Simulation summary

| crystal | space group | case | theory | remark | number of unpaired electrons (q = 0) | number of unpaired electrons (q = -1) |
|---|---|---|---|---|---|---|
| CaAl2O4 | #11 | Ca on the Al site (CaAl), Wyckoff position 2e at (0.35, 0.25, 0.87) | r2SCAN with HSE06 band edges | further charges may be stable | 1 | 0.00 |